First-principles data

HSE predicts that a pair made of substitutional aluminum on the gallium site and substitutional manganese on the gallium site (AlGa–MnGa) in wurtzite GaN (#186) (charge +1, spin 3/2, about C1 symmetry, nucleus: Ga with 4 N at 1.93 to 2.00 Å, 3.21 Å from the atom with the most spin) (remark: the isotropic part lacks core polarization) has a ⁶⁹Ga isotropic hyperfine coupling of 22.4 MHz and a ⁶⁹Ga anisotropic hyperfine parameter b (A∥ = a + 2b) of 1.48 MHz.